DFT results

| Compound | Symmetry | System | Method | Remark | Work function [eV] |
|---|---|---|---|---|---|
| Co1 Nb1 Te2 | P3m1 | sheet, 2L | TM | doubtful | 4.78 |
| La2 Ni1 Sn4 | Amm2 | (1 1 0) facet, 6.4-Å-thick slab | PBEsol | - | 3.71 |
| Mg1 Pd3 Sc2 | P4/mmm | (1 0 1) facet, 9.3-Å-thick slab | r2SCAN+rVV10 | - | 3.51 |
| Hf5In | P4/mmm | (110) surface, 6.6 Å film | MS-B86bl | - | 3.83 |